Calculated properties

Compound; Case; Method; Remark; Result
a-InGaZnO (In:Ga:Zn = 1:1:2); "O atom (bonded to 1 In, 1 Ga and 1 Zn; 3.81 Å from the defect) at interstitial H (charge -1; as a hydroxyl; nearest metals Zn at 2.4 Å, Zn at 2.5 Å, Zn at 2.5 Å, Ga at 2.5 Å and Zn at 2.9 Å)"; LAK on r2SCAN geometries; "such values missed their lab check; a learned potential made the glass; it may ionize in a larger cell; metals trap two of the electrons, and in HSE06 such forms are almost never as stable as charge +1"; C_Q (e²qQ/h) of ¹⁷O 3.87 MHz
In-Ga-O in the amorphous phase (In:Ga at. ratio 1:2); "O atom (bonded to 1 In and 2 Ga; 3.84 Å from the defect) at an O vacancy holding one H (charge +1; as H on metal; the missing O was bonded to 1 In and 2 Ga; nearest metals Ga at 1.8 Å, Ga at 1.9 Å, In at 2.1 Å, Ga at 3.0 Å and Ga at 3.3 Å)"; r2SCAN; "such values missed their lab check; a learned potential made the glass"; "C_Q (e²qQ/h) of ¹⁷O 5.34 MHz; quadrupolar asymmetry parameter ηQ 0.85"
a-InGaZnO (In:Ga:Zn = 10:1:1); O atom (bonded to 3 In at 2.09 to 2.12 Å), quenched sample no. 6, free of defects; r2SCAN with semicore states; "such values missed their lab check; a learned potential made the glass"; C_Q (e²qQ/h) of ¹⁷O 4.92 MHz
In-Zn-O in the amorphous phase (In:Zn at. ratio 1:2); "O atom (bonded to 2 In and 2 Zn; to 2 In and 1 Zn without the defect; 3.24 Å from the defect) at interstitial H (charge -1; as a hydroxyl; nearest metals Zn at 2.5 Å, Zn at 2.7 Å, In at 2.8 Å, Zn at 2.8 Å and In at 3.1 Å)"; HSE06 on r2SCAN geometries; "such values missed their lab check; a learned potential made the glass; it may ionize in a larger cell; metals trap two of the electrons, and in HSE06 such forms are almost never as stable as charge +1; includes a lasting rearrangement of the glass"; C_Q (e²qQ/h) of ¹⁷O -2.68 MHz